First-principles data

[RPBE on rescaled rev-vdW-DF2 geometries] C49-TiSi₂(021), Si-terminated, with one Si at 5.4 Å depth replaced by H, axes a < c < b, H sits at the side of the vacancy, whose formation is included (remark: the same calculation in rev-vdW-DF2 missed its lab check on pure metals; the real surface would probably be partly covered by its own adatoms): substitutional formation energy of H on the Si site relative to ½ H₂(g) and bulk Si = 1.50 eV
[rev-vdW-DF2] substitutional Sc at a site 0.7 Å below the Ru(101̄0) surface (remark: this method missed its lab check on pure metals): substitution energy of Sc for Ru relative to bulk Sc and bulk Ru = -1.44 eV, E_segr from a like site at 4.6 Å depth to this site (negative if exothermic) = -1.09 eV